Computed values

crystal; symmetry; case; functional; remark; isotropic hyperfine coupling constant a_iso for ¹¹⁵In [MHz]; ¹¹⁵In dipolar hyperfine coupling T (A∥ = A_iso + 2T) [MHz]
zinc-blende indium phosphide; -; vacancy–P defect pair (v_In–P_In), charge 0, spin 1/2, about Cs symmetry, nucleus: In with 4 P at 2.51 to 2.73 Å, 6.27 Å from the atom with the most spin, mean of 2 alike; r2SCAN on HSE06 geometries; "a lower, rearranged state exists; the isotropic part lacks core polarization; in a test radical the isotropic part was over 25% off the all-electron value"; 55.7; 4.30
bixbyite indium oxide; #206; F–C defect pair (F_O–C_O), charge 0, spin 1/2, about C1 symmetry, nucleus: In with 5 O at 2.18 to 2.21 Å and 1 C at 2.33 Å, 2.33 Å from the atom with the most spin; PBEsol on HSE06 geometries; "this charge is never the stable one; the isotropic part lacks core polarization"; 302; 31.7